Task: estimate the r²SCAN with semicore states result for an O atom (bonded to 2 Ga and 1 Zn at 1.82 to 2.00 Å) in amorphous In-Ga-Zn oxide (In:Ga:Zn = 2:1:3) (defect-free, quenched sample 5) (remark: such values missed their lab check; a learned potential made the glass).
Answer: nuclear quadrupole coupling constant C_Q of ¹⁷O 4.29 MHz

Task: estimate the r²SCAN with semicore states result for an O atom (bonded to 1 In and 2 Ga at 1.83 to 2.17 Å) in amorphous phase of In-Ga-Zn-O with 1:2:1 cation stoichiometry (defect-free quenched configuration #7) (remark: such values missed their lab check; a learned potential made the glass).
Answer: nuclear quadrupole coupling constant C_Q of ¹⁷O 5.74 MHz

Task: estimate the HSE06 on r²SCAN geometries result for an O atom (bonded to 2 Ga and 2 Zn; 2.50 Å from the defect) at an O vacancy holding two H (charge 0; as two H on metals; the missing O was bonded to 1 Ga and 3 Zn; nearest metals Zn at 1.7 Å, Zn at 2.0 Å, Ga at 2.3 Å, Zn at 2.9 Å and Ga at 3.2 Å) in amorphous phase of In-Ga-Zn-O with 1:3:2 cation stoichiometry (remark: such values missed their lab check; a learned potential made the glass).
Answer: nuclear quadrupole coupling constant C_Q of ¹⁷O 3.14 MHz

Q: What does HSE06 on r²SCAN geometries give for an O atom (bonded to 4 In; 2.96 Å from the defect) at an O vacancy holding one H (charge +1; as H on metal; the missing O was bonded to 2 In and 2 Zn; nearest metals Zn at 2.2 Å, Zn at 2.3 Å, In at 2.3 Å, In at 2.6 Å and In at 3.0 Å) in a-InZnO (In:Zn = 2:1) (remark: such values missed their lab check; a learned potential made the glass; the sign means little, as η is near 1)?
A: The nuclear quadrupole coupling constant C_Q of ¹⁷O is -1.85 MHz.